Calculated properties

| Compound | Symmetry | Case | Theory | Remark | ⁵¹V nuclear quadrupole coupling constant (NQCC) [MHz] |
|---|---|---|---|---|---|
| zinc-blende SiGe | F-43m | vanadium (V, which isn't a vacancy) on Si's site, an ordered alloy, charge -1, spin 1, about Td symmetry, nucleus: V with 4 Ge at 2.47 Å, part of the defect and with the most spin | r2SCAN on HSE06 geometries | not checked against measurements | 0.00 |
| Si-I | - | vanadium at an interstitial site paired with a substitutional Au atom, charge +1, spin 1/2, about C2v symmetry, nucleus: V with 9 Si at 2.43 to 2.77 Å and 1 Au at 2.75 Å, part of the defect and with the most spin | DD-PBE0 on HSE06 geometries | not checked against measurements; the ground state is unsure; may be spin-contaminated | 3.63 |